Computed values

Formula & System & Method & Remark & Result \\
\hline
loss of one Cl atom from adsorbed RhCl$_2$ to the Rh(211) surface, leaving RhCl* and Cl*, at a chlorine precoverage of 3.7 atoms per nm² & 1.07 nm² cell & RPBE//rev-vdW-DF2 & - & activation barrier from the adsorbed reactant 0.44 eV; reverse activation barrier from the separately adsorbed products 0.34 eV; energy of the transition state less that on the clean surface, both relative to the gas 1.04 eV \\
breakdown of CFCO already adsorbed on ruthenium (0001) into CF* and CO* & - & rev-vdW-DF2 & this method missed its lab check & activation barrier from the adsorbed reactant 0.25 eV \\
the reaction cyclo[CH2CH2CH2CH2CHCH]* → cyclo[CH2CH2CH2CHCHCH]* + H* on Mo(321) & - & r2SCAN+rVV10//rev-vdW-DF2 & the same calculation in rev-vdW-DF2 missed its lab check & activation barrier from the adsorbed reactant 0.32 eV; energy of the transition state relative to the gas-phase reactant -1.89 eV \\
splitting of cyclo[CH(SiCl)CHCHCHCH]* into cyclopentadienyl* and SiCl* on C54-type TiSi$_2$(111) with Si termination & - & rev-vdW-DF2 & this method missed its lab check & activation barrier from the adsorbed reactant 0.78 eV \\
*CHCH$_2$CHC → *CCH$_2$CHC + *H over Ir(211) & - & RPBE//rev-vdW-DF2 & - & activation barrier from the adsorbed reactant 0.27 eV \\